compound	symmetry	system	theory	conduction band minimum below the vacuum level [eV]
ScInGa2O6	P-3m1	(10-10) surface, 5.7 Å film	GGA-PBE	4.6